Simulation summary

r²SCAN run on Hf2Zr2CN3 in P4mm finished: electrical resistivity at 300 K = 19.8 micro-ohm cm
PBEsol run on InAl3Sb4 in Cm finished: lowest ω_opt(Γ) (< 0 if imaginary) = 37.92 cm⁻¹